Calculated properties

Formula, Space group, System, Functional, Remark, Result
Ti2RuNi2Ga5, P4/mmm, -, GGA-PBEsol, -, formation energy per atom -0.44 eV per atom
triclinic C5H9NO6S, P-1, +3% axial strain along [001] at fixed cross-section, r2SCAN+D3(BJ), -, theoretical bandgap energy 3.54 eV
orthorhombic Ge2 Rh2 U1, Fmmm, -, DFT-LDA, doubtful: it includes the strain energy of another functional's geometry, formation energy per atom -0.48 eV per atom
cubic Au1 Ni3 S1, Pm-3m, -, SOGGA, without LO-TO splitting, highest Γ-point phonon frequency 537 cm^-1
orthorhombic Al5 Ga1 Ni6, Cmmm, -, GGA-PBEsol, -, formation energy per atom -0.63 eV per atom
L10 CoPt, P4/mmm, "-2.25% biaxial strain in the (001) plane, other dimensions held", HSE03, doubtful, energy difference ΔE with respect to the unstrained lattice 18.24 meV/atom
rhombohedral Lu6 O12 Ta1, R-3, "-3% (0001) biaxial strain, out-of-plane dimension fixed", optPBE-vdW, -, electronic DOS in a window of about ±0.4 eV centered on the Fermi energy 0.430 states/eV per atom
SnZnTe2, P3m1, -, HSE06+D3(BJ), -, formation energy per atom -0.23 eV per atom
monoclinic C10H2I2O2S2, C2/c, -, r2SCAN+D3(BJ), -, mean first-shell distance at the I site 2.070 angstrom
cubic C1 Co3 Li1, Pm-3m, -, PBEsol+SOC, -, net magnetization 0.40 μB/atom
trigonal Cl6 Mo1, P-31m, at a pressure of 2 GPa, r2SCAN+D3(BJ), -, volume per atom 22.4 A^3/atom
hexagonal B4 Nb1 Sr1, P6/mmm, -, GGA-PBEsol, -, volume per atom 11.0 A^3/atom
Hf3MoCo2Ge3, Amm2, -, r2SCAN meta-GGA, -, elastic Debye temperature θD 382.8 K
Sc4AgNi2Hg, R-3m, -, HISS, -, electronic DOS in a window of about ±0.2 eV centered on the Fermi energy 0.475 states/eV per atom
tetragonal Al5 Rh2 Ta1, I4/mmm, at a pressure of 6 GPa, vdW-DF3-opt1, -, theoretical bandgap energy 0.00 eV
tetragonal Lu2 Nb1 O8 V1, I-4m2, -, HSE06+BSE, doubtful, electron–hole binding energy of the lowest direct excitonic state 1.587 eV; excitation energy of the lowest-lying bright excitonic state 4.030 eV; n(589 nm) with excitonic effects 2.104